When YRuVO₆ [P1̄, No. 2] is calculated with r2SCAN, the maximum magnetic moment on an individual atom is 0.69 μ_B, the saturation magnetization is 0.00 T and the energy advantage of parallel spin alignment over the best alternative arrangement is -9 meV per magnetic atom. When Hf₂Nb₂Fe₇Rh [R3m, No. 160] is calculated with r2SCAN, the maximum magnetic moment on an individual atom is 2.57 μ_B, the saturation magnetization is 0.00 T, the magnitude of the spin polarization at the Fermi level is 0.00 % and the energy advantage of parallel spin alignment over the best alternative arrangement is -27 meV per magnetic atom. When Sr₃V₂MoGe₃ [Pmma, No. 51] is calculated with r2SCAN (remark: the magnetic order is undecided), the maximum magnetic moment on an individual atom is 1.34 μ_B, the saturation magnetization is 0.01 T and the magnitude of the spin polarization at the Fermi level is 1 %. We ran r²SCAN+rVV10 on Cr₂Sn₂S₅ [P1̄, No. 2] (remark: the magnetic order is undecided) and found that its maximum magnetic moment on an individual atom is 2.68 μ_B, its saturation magnetization is 0.00 T, its magnitude of the spin polarization at the Fermi level is 0.00 % and its energy advantage of parallel spin alignment over the best alternative arrangement is -21 meV per magnetic atom. When A-site-ordered perovskite BiCu₃Fe₄O₁₂ is calculated with r2SCAN, the maximum magnetic moment on an individual atom is 3.37 μ_B and the energy advantage of parallel spin alignment over the best alternative arrangement is 18 meV per magnetic atom. We ran r²SCAN+rVV10 on CuMgNiCoSe₄ [P4/nmm, No. 129] and found that its maximum magnetic moment on an individual atom is 2.29 μ_B, its saturation magnetization is 0.00 T, its magnitude of the spin polarization at the Fermi level is 0.00 % and its energy advantage of parallel spin alignment over the best alternative arrangement is -95 meV per magnetic atom. When LaYIrO₅ [P4/m, No. 83] is calculated with r2SCAN, the maximum magnetic moment on an individual atom is 0.97 μ_B, the saturation magnetization is 0.00 T, the magnitude of the spin polarization at the Fermi level is 0.00 % and the energy advantage of parallel spin alignment over the best alternative arrangement is -65 meV per magnetic atom. We ran r2SCAN on Au₃IrOF₄ [P1, No. 1] and found that its maximum magnetic moment on an individual atom is 0.56 μ_B, its saturation magnetization is 0.00 T, its magnitude of the spin polarization at the Fermi level is 0.00 % and its energy advantage of parallel spin alignment over the best alternative arrangement is -6 meV per magnetic atom. We ran r2SCAN on Cr2Cu5Ga3 [P21/m] and found that its maximum magnetic moment on an individual atom is 3.02 μ_B, its saturation magnetization is 0.00 T and its magnitude of the spin polarization at the Fermi level is 0.00 %. We ran r²SCAN+rVV10 on SnMo₃SiN₅ [P3̄, No. 147] and found that its maximum magnetic moment on an individual atom is 1.11 μ_B, its saturation magnetization is 0.00 T and its magnitude of the spin polarization at the Fermi level is 0.00 %. When ScCoGa [P6̄2m, No. 189] is calculated with r2SCAN, the maximum magnetic moment on an individual atom is 1.47 μ_B, the saturation magnetization is 0.00 T, the magnitude of the spin polarization at the Fermi level is 0.00 % and the energy advantage of parallel spin alignment over the best alternative arrangement is -45 meV per magnetic atom. When Mn6CN2 [I41/amd] is calculated with r²SCAN+rVV10, the maximum magnetic moment on an individual atom is 3.25 μ_B, the saturation magnetization is 0.00 T, the magnitude of the spin polarization at the Fermi level is 0.00 % and the energy advantage of parallel spin alignment over the best alternative arrangement is -128.7 meV per magnetic atom. When Mg₄NiMn₃O₈ [C2/m, No. 12] is calculated with r²SCAN+U, the maximum magnetic moment on an individual atom is 4.24 μ_B, the saturation magnetization is 0.51 T and the energy advantage of parallel spin alignment over the best alternative arrangement is -69 meV per magnetic atom. When MnFe6In4AlO18 [Amm2] is calculated with r²SCAN+U+rVV10, the maximum magnetic moment on an individual atom is 4.04 μ_B, the saturation magnetization is 0.21 T and the energy advantage of parallel spin alignment over the best alternative arrangement is -162 meV per magnetic atom. We ran r2SCAN on La₂Tc₂O₇ [Fd3̄m, No. 227] and found that its maximum magnetic moment on an individual atom is 1.70 μ_B, its saturation magnetization is 0.00 T and its energy advantage of parallel spin alignment over the best alternative arrangement is -71 meV per magnetic atom. When K₃BaNb₂As₄ [Cm, No. 8] is calculated with r2SCAN (remark: the magnetic order is undecided), the maximum magnetic moment on an individual atom is 0.33 μ_B, the saturation magnetization is 0.00 T and the energy advantage of parallel spin alignment over the best alternative arrangement is -1 meV per magnetic atom. We ran r²SCAN+U on SrFe2O5 [Pbam] and found that its maximum magnetic moment on an individual atom is 3.70 μ_B, its saturation magnetization is 0.00 T and its energy advantage of parallel spin alignment over the best alternative arrangement is -132 meV per magnetic atom. We ran r2SCAN on ScZrMn₃Co [Cm, No. 8] (remark: the magnetic order is undecided) and found that its maximum magnetic moment on an individual atom is 3.13 μ_B, its saturation magnetization is 0.30 T, its magnitude of the spin polarization at the Fermi level is 7 % and its energy advantage of parallel spin alignment over the best alternative arrangement is -31 meV per magnetic atom. When CaLa3Mg5 [P63/mmc] is calculated with r2SCAN (remark: the magnetic order is undecided), the maximum magnetic moment on an individual atom is 0.18 μ_B, the saturation magnetization is 0.06 T, the magnitude of the spin polarization at the Fermi level is 14 % and the energy advantage of parallel spin alignment over the best alternative arrangement is 3 meV per magnetic atom. When Co₂Pt₈Be₇Ga₃ [P4/mmm, No. 123] is calculated with r2SCAN (remark: the magnetic order is undecided), the maximum magnetic moment on an individual atom is 0.27 μ_B, the saturation magnetization is 0.00 T, the magnitude of the spin polarization at the Fermi level is 0.00 % and the energy advantage of parallel spin alignment over the best alternative arrangement is -2 meV per magnetic atom. We ran r²SCAN+U on AlMo₅O₉ [P2/c, No. 13] and found that its maximum magnetic moment on an individual atom is 1.68 μ_B and its saturation magnetization is 0.00 T. When nickelous oxide [P6₃/mmc, No. 194] is calculated with HSE06, the maximum magnetic moment on an individual atom is 1.68 μ_B, the saturation magnetization is 0.00 T and the energy advantage of parallel spin alignment over the best alternative arrangement is -98 meV per magnetic atom. As measured, NiO (Fm-3m) has an ordered moment of 1.77 μB (for Ni). When CuFeInO4 [P21/m] is calculated with r²SCAN+U, the maximum magnetic moment on an individual atom is 3.78 μ_B, the saturation magnetization is 0.00 T and the energy advantage of parallel spin alignment over the best alternative arrangement is -73.8 meV per magnetic atom. When Ni₃MoO₆ [C2/m, No. 12] is calculated with r²SCAN+U, the maximum magnetic moment on an individual atom is 1.64 μ_B, the saturation magnetization is 0.21 T and the energy advantage of parallel spin alignment over the best alternative arrangement is -40 meV per magnetic atom. When ZnMn2TeO6 [R3] is calculated with r²SCAN+U+rVV10, the maximum magnetic moment on an individual atom is 4.18 μ_B, the saturation magnetization is 0.00 T and the energy advantage of parallel spin alignment over the best alternative arrangement is -16 meV per magnetic atom. We ran r²SCAN+U on Cr₂SbO₆ [P4₂/mnm, No. 136] and found that its maximum magnetic moment on an individual atom is 2.16 μ_B, its saturation magnetization is 0.63 T, its magnitude of the spin polarization at the Fermi level is 100 % and its energy advantage of parallel spin alignment over the best alternative arrangement is 25 meV per magnetic atom. When Cr₃Ru₂Al₈ [I4̄3m, No. 217] is calculated with r2SCAN, the maximum magnetic moment on an individual atom is 2.98 μ_B, the saturation magnetization is 0.00 T, the magnitude of the spin polarization at the Fermi level is 0.00 % and the energy advantage of parallel spin alignment over the best alternative arrangement is -205.4 meV per magnetic atom. When SmNi₃Al₄O₁₂ [Im3̄, No. 204] is calculated with r2SCAN (remark: 4f moments left out), the maximum magnetic moment on an individual atom is 0.85 μ_B, the saturation magnetization is 0.19 T and the energy advantage of parallel spin alignment over the best alternative arrangement is 1 meV per magnetic atom. When MgNiO₂ [Fd3̄m, No. 227] is calculated with r²SCAN+U, the maximum magnetic moment on an individual atom is 1.70 μ_B, the saturation magnetization is 0.63 T and the energy advantage of parallel spin alignment over the best alternative arrangement is 1.2 meV per magnetic atom. We ran r²SCAN+U on Mn₂O(AsO₄) [C2/c, No. 15] (remark: the magnetic order is undecided) and found that its maximum magnetic moment on an individual atom is 4.20 μ_B, its saturation magnetization is 0.00 T and its energy advantage of parallel spin alignment over the best alternative arrangement is -16.7 meV per magnetic atom. When Na4FeOsW2O12 [P-1] is calculated with r²SCAN+U, the maximum magnetic moment on an individual atom is 4.00 μ_B, the saturation magnetization is 0.00 T and the energy advantage of parallel spin alignment over the best alternative arrangement is -75 meV per magnetic atom. We ran r2SCAN on α-MnAs [P63/mmc] and found that its maximum magnetic moment on an individual atom is 3.73 μ_B, its saturation magnetization is 1.23 T, its magnitude of the spin polarization at the Fermi level is 8 % and its energy advantage of parallel spin alignment over the best alternative arrangement is 74 meV per magnetic atom. When it is measured, the ordered moment is 3.4 μB (NiAs type, for Mn) and the saturation magnetisation is 0.84 T (293 K).